Calculated properties

* Ta2WMo6, (100) film, about 12 Å thick (on the ordered crystal's own axes): HSE06 work function 3.89 eV
* HfZrN2 (space group P-6m2), (11-20) surface, 9.4 Å film: r²SCAN work function 3.89 eV
* BaCuSi (space group P-6m2), (11-20) surface, 12.3 Å film: r²SCAN work function 2.89 eV
* Au3Ag2In2 (001) surface (space group P-1), d_slab = 13.2 Å: r²SCAN work function 4.00 eV